Computed values

an isolated pair of neutral Na and Se atoms (lowest electronic state found, the interaction energy over the bare nuclei's repulsion) was studied in scalar-relativistic r2SCAN (remark: not checked against measurements), where its screening function (1.8 Å apart) equals 0.000467, its screening function (2 Å apart) equals -0.000219 and its screening function (2.2 Å apart) equals -0.000738.
The etch step (*Si)2(*SiH)Si(CH3) + HCl(g) → (*Si)2SiCl(CH3) + *SiH2 (HCl breaking the Si-Si dimer bond) on H-Si(100) surface (2×1, 1 H on each dimer atom) (simulation cell of 1.18 nm²) was studied in HSE06-D3(BJ)//r2SCAN+rVV10 (remark: its k-points omit Γ, so the gap may be too wide), where its calculated gap of the thin slab with its surface states (before the step) equals 2.11 eV, its highest occupied level of the slab (before the step, relative to vacuum) equals -5.35 eV, its lowest unoccupied level of the slab (before the step, relative to vacuum) equals -3.24 eV, its calculated gap of the thin slab with its surface states (at the transition state) equals 2.16 eV and its calculated gap of the thin slab with its surface states (with the products adsorbed) equals 2.16 eV.
F_O in amorphous In-Ga-Zn-O (In:Ga:Zn = 1:4:1) (O position with first-shell Ga at 1.82, 1.83 Å and Zn at 2.02 Å in the undefected host, E_F at the CB minimum, (1/2)F₂ and (1/2)O₂ as energy references) was studied in DD-PBE0 (remark: a learned potential made the glass; not checked against measurements; one site in one model), where its formation energy (charge +1) equals 0.66 eV.
Within r2SCAN with HSE06 band edges + a polaron self-interaction correction, a Mg(Y) center in cubic yttrium(III) oxide in Ia3̄ (Wyckoff 24d, CN = 6 (O), d_avg = 2.28 Å) (remark: a charge may not be stable; this method missed its lab check on levels) is found to have a zero phonon line (electron capture at charge 0) of 4.32 eV, a relaxation energy (electron capture at charge 0) of 1.11 eV, a mean phonon energy (electron capture at charge 0) of 49 meV, a lower bound on the Huang Rhys factor (electron capture at charge 0) of 22.5, a classical barrier to nonradiative capture (electron capture at charge 0) of 2.33 eV and an emission width at 300 K (electron capture at charge 0) of 0.64 eV.
A V(La) center in hexagonal lanthanum(III) oxide (spin-polarized, total moment 0 μB at charge state -1 and 1 μB at charge state -2, not the lowest-energy structure but a metastable one at charge state -2) was studied in DD-r2SCAN (remark: one charge is never the lowest (negative U)), where its mass-weighted displacement ΔQ between the charge states (-1/-2) equals 4.79 amu^½ Å and its largest displacement of an atom between the charge states (-1/-2) equals 0.82 Å.
Si(CH₃)₃-OSi(OH)₃ (a model compound for silanized oxides or low-k films) undergoing Si–O cleavage by H₂PO₄⁻ in aqueous medium (explicit solvation by 3 extra waters, 1 molar etchant, direct channel, not via an adduct) was studied in ωB97M-V/SMD//B3LYP-D4 (remark: this method missed its lab check), where its electronic energy of the reactant complex relative to the separated reactants equals -62.9 kJ/mol, its electronic energy of the transition state relative to the separated reactants (Si-O forms and Si-O breaks) equals 50.4 kJ/mol and its electronic energy of the product complex relative to the separated reactants equals -58.5 kJ/mol.
Within rev-vdW-DF2, SiH₃I* ⟶ SiH₃* + I* at the Si-terminated (011) facet of IrSi (lattice constants b < a < c) (remark: not checked against measurements) is found to have a reaction energy (each species adsorbed separately) of -1.62 eV.
Within ωB97X-D3(BJ), the transition state of the gas-phase reaction Mo(cyclo[CH2CHCHCHCHCHCH])(CO)2 + SiF(OH)(OSiH3)2 → MoH(cyclo[CH2CHCHCHCHCHCH])(OSiF(OSiH3)2)(CO)2 (singlet path; second reactant: a molecular model of a silanol beside a fluoride; surface modeled: silica) is found to have a magnitude of the imaginary frequency of 1157 cm-1, a C-H distance (additional bond between the two reactants) of 1.78 Å, a C-H Mayer bond order (additional bond between the two reactants) of 0.13 and a total Hirshfeld charge on the first reactant's atoms of 0.29 e.